DFT results

Formula  Symmetry  System  Theory  Remark  Result
ScPdAuZn (110) surface  F-43m  thickness t = 11.3 Å  r2SCAN+D3(BJ)  doubtful: the k-mesh, or the interpolation on it, may be too coarse  electronic DOS in a window of about ±0.2 eV centered on the Fermi energy 0.559 states/eV per atom
K2CdN12  C2/m  -  HSE06  -  calculated maximum gap around the Fermi energy 4.317 eV; calculated energy of the lowest unoccupied state relative to the highest occupied state 4.317 eV
Ge3Sb2SeTe5  Cm  neutral Ge antisite on the Te site (GeTe) (site 1 of 5), 33-atom supercell  r2SCAN+rVV10  -  average outward displacement of the defect's nearest neighbors -0.233 Å; displacement d_max of the most displaced host atom 0.314 Å
ordered ZnSe0.5Te0.5  R3m  neutral Zn antisite on the Te site (ZnTe), 28-atom cell, chemical potentials of the pure elements  GGA-PBEsol  -  ΔEf 3.3 eV
Hf5Si4  P63/mcm  As replacing Si (AsSi) (8-fold site), As doping level: 12.5%  r²SCAN  -  electronic DOS in a window of about ±0.4 eV centered on the Fermi energy 0.362 states/eV per atom
La3Au8Al3  P-1  neutral vacancy on the Au sublattice (VAu) (site 1 of 4), 28-atom cell, chemical potentials of the pure elements  GGA-PBEsol  -  ΔEf 1.1 eV
La2Pd3AgP4  P-4m2  As replacing P (AsP) (site 3 of 3), As doping level: 25%  vdW-DF2  -  electronic DOS in a window of about ±0.4 eV centered on the Fermi energy 0.433 states/eV per atom
V8O  P42/mnm  -  r2SCAN+D3(BJ)  -  mean atomic volume 12 Å³/atom
HfTi2Al4 (101) surface  I4/mmm  thickness t = 4.1 Å  PBEsol+DMFT  -  maximum PM-phase persistent d-shell moment 0.683 Bohr magnetons; largest instantaneous d-shell magnetic moment 1.760 Bohr magnetons; effective mass enhancement 1.633
TiTaGe  I4/mmm  -  r2SCAN-L  -  electronic DOS in a window of about ±0.4 eV centered on the Fermi energy 0.622 states/eV per atom
ordered NiSe0.5S1.5  P-3m1  atomically thin sheet, 2 layers thick  LDA  -  electron work function 5.5 eV
CoAsP  P21/c  -  r²SCAN  -  onset of the high-absorption region (α ≥ 10/μm) 1.156 eV; reflectance R at λ = 589 nm 48.32 %; n(193 nm) 1.484; extinction coefficient at 193 nm 2.640
Au8Al  I4/mmm  -  GGA-PBEsol  -  E_form -0.1 eV per atom
CuHfP2 (100) surface  P4/nmm  thickness t = 10.6 Å  WC  -  specific surface energy 1.6 J m-2
TiNb2Mo3 (010) surface  Cmm2  thickness t = 6.8 Å  r2SCAN+D3(BJ)-ATM  -  electron work function 4.7 eV
Sr2MgSb2 (100) surface  Cmc21  thickness t = 7.1 Å  HSE06  -  calculated minimum vertical band gap 0.762 eV
CrB-type YGe  Cmcm  -  PET-OMat-S (machine-learned potential)  -  E_form -0.9 eV per atom
Ga2AlSb3  Cmc21  (100) surface, 6.5 Å film  HSEsol  -  CBM depth below vacuum 4.3 eV
ordered K1.5Rb0.5Al2As2O  P1  -  HSE06  -  volumetric mass density 3.287 g cm⁻³; mean nearest-neighbour distance 2.358 Å; a-axis length 6.138 Å; cell parameter along the b axis 7.492 Å; length of lattice vector c 8.010 Å; average distance d_avg from Rb to the 12 nearest atoms 3.486 Å
GaAlBAs2P  C2  -  r²SCAN  -  electron band mass 0.37 m0
HPbOI  -  P replacing O (PO) in a sheet, P doping level: 16.7%  r²SCAN  -  calculated energy of the lowest unoccupied state relative to the highest occupied state 0.000 eV
Hf3Nb4C2N5  Cm  neutral vacancy on the N sublattice (VN) (site 3 of 5), 42-atom cell, chemical potentials of the pure elements  PET-MAD-S 1.6 (machine-learned potential)  -  ΔEf 3.0 eV
V6MoAl  Pm-3  In replacing Al (In_Al), 1 in every 4 substituted  BEEF-vdW  -  electronic DOS in a window of about ±0.4 eV centered on the Fermi energy 1.137 states/eV per atom
alpha-NiMoO4  -  Zr replacing Mo (ZrMo) (site 2 of 2), 1 in every 4 substituted  r2SCAN+rVV10  -  net spin magnetization integrated over the cell 6 Bohr magnetons; largest local spin magnetic moment μ_spin 1.644 Bohr magnetons
arsenopyrite-type FeAsTe  -  -  GGA-PBEsol  -  calculated minimum vertical band gap 0.768 eV
ScZrIr2  P4/mmm  -  GGA-PBEsol  -  mean atomic volume 17 Å³/atom
SrPb3Ti4O12  Amm2  Al replacing Pb (AlPb) (site 1 of 3), 1 in every 6 substituted  GGA-PBEsol  doubtful: the moment doesn't fit the electron count, so bands are partly filled on this k-mesh  calculated maximum gap around the Fermi energy 2.042 eV; calculated energy of the lowest unoccupied state relative to the highest occupied state 0.000 eV
Ag2SnTiS4  Pmn21  -  GGA-PBEsol  doubtful  electron band mass 0.97 m0
Mg4Ag2Cu  R-3m  neutral vacancy on the Mg sublattice (VMg) (13-fold site), 28-atom cell, chemical potentials of the pure elements  HSE06  doubtful: it includes the strain energy of another functional's geometry  ΔEf 1.0 eV
HfCuZn  P-62m  (10-10) surface, 5.8 Å film  r2SCAN+SOC  -  electronic DOS in a window of about ±0.2 eV centered on the Fermi energy 0.952 states/eV per atom
SrGeN2  I-42d  neutral Ge antisite on the Sr site (GeSr), 32-atom supercell  HSE06  -  calculated maximum gap around the Fermi energy 2.519 eV; calculated energy of the lowest unoccupied state relative to the highest occupied state 2.519 eV
SrMg2Zn2  I4/mmm  neutral Sr antisite on the Zn site (SrZn), 25-atom supercell  HSE06  -  electronic DOS in a window of about ±0.4 eV centered on the Fermi energy 0.502 states/eV per atom